Calculations on Sc₃Au₂Zn₂ (#65) with DFT (r2SCAN) yield a hyperbolic spectral bandwidth Δ(ħω) of 0.00 eV and a mean imaginary dielectric constant ε₂ due to interband transitions at wavelengths of 800 to 2500 nm of 36. Calculations on SrPd₅Sb₂ (#71) with DFT (r2SCAN) yield a hyperbolic spectral bandwidth Δ(ħω) of 0.00 eV and a mean imaginary dielectric constant ε₂ due to interband transitions at wavelengths of 800 to 2500 nm of 30. With DFT (r2SCAN), we obtain for BaAu₄Sn₄ (#12) a hyperbolic spectral bandwidth Δ(ħω) of 0.00 eV and a mean imaginary dielectric constant ε₂ due to interband transitions at wavelengths of 800 to 2500 nm of 45. With DFT (r2SCAN), we obtain for SrIr₂CuGa₄ (#166) a hyperbolic spectral bandwidth Δ(ħω) of 0.00 eV and a mean imaginary dielectric constant ε₂ due to interband transitions at wavelengths of 800 to 2500 nm of 35. With DFT (r2SCAN), we obtain for Mg3Au2Zn3 (Cmcm) a hyperbolic spectral bandwidth Δ(ħω) of 0.00 eV and a mean imaginary dielectric constant ε₂ due to interband transitions at wavelengths of 800 to 2500 nm of 62. With DFT (r2SCAN), we obtain for LuMg₃Rh₄ (#166) a hyperbolic spectral bandwidth Δ(ħω) of 0.00 eV and a mean imaginary dielectric constant ε₂ due to interband transitions at wavelengths of 800 to 2500 nm of 27. With DFT (r2SCAN), we obtain for Y4Au3Zn (Pmm2) a hyperbolic spectral bandwidth Δ(ħω) of 0.00 eV and a mean imaginary dielectric constant ε₂ due to interband transitions at wavelengths of 800 to 2500 nm of 42. With DFT (r2SCAN), we obtain for HoNiAl₂ (#63) a hyperbolic spectral bandwidth Δ(ħω) of 0.00 eV and a mean imaginary dielectric constant ε₂ due to interband transitions at wavelengths of 800 to 2500 nm of 27.